{"compound": "gaseous Nb(iPr)Cl4⁻", "system": "doublet, anion of: tetrachloro(isopropyl)niobium", "method": "ωB97X-D3(BJ)", "largest ∠Cl–Nb–Cl [degrees]": 179}